DFT results

In4NPSb2 (#156) by GGA-PBEsol → density 5.797 g/cm³, mean distance to the nearest neighbour 2.500 Å, lattice constant a 4.189 Å, lattice constant c 14.10 Å, mean distance from the Sb site to its 4 nearest neighbours 2.752 Å
Cu2ZnSnS4 (Aem2) by r²SCAN → density 4.549 g/cm³, mean distance to the nearest neighbour 2.296 Å, lattice constant a 7.682 Å, lattice constant b 7.747 Å, lattice constant c 10.78 Å [lab value: Cu2ZnSnS4 (tetragonal): density = 4.55 g/cm³ (calculated from X-ray cell)]